First-principles data

compound; space group; system; method; remark; result; experiment
KNaLiP; F-43m; -; r2SCAN; -; total magnetic moment per atom 0.00 Bohr magnetons per atom; -
Ho2O3; R-3c; -; r2SCAN; 4f levels left out; calculated VBM–CBM gap 4.96 eV; Ho2O3 (Ia-3): band gap 5.42 eV
Rb3PdF5; P4/mbm; -; r²SCAN+rVV10; -; incompressibility 31 GPa; -
KLiZnO2; C2/m; -; r2SCAN; -; "G-modulus 36 GPa; elastic modulus 92 GPa"; -
TiFeCo2Al2; P-3m1; -; PBE; -; V/N 12.0 Å^3/atom; -
La3Bi5O8Te4; P4mm; -; HSE06; -; calculated VBM–CBM gap 0.45 eV; -
KTiSe2; R-3m; -; r2SCAN; -; E_form -1.42 eV atom⁻¹; -
BiOCl; R-3m; (10-14) surface; r²SCAN+rVV10; -; surface energy per unit area 0.20 J/m^2; -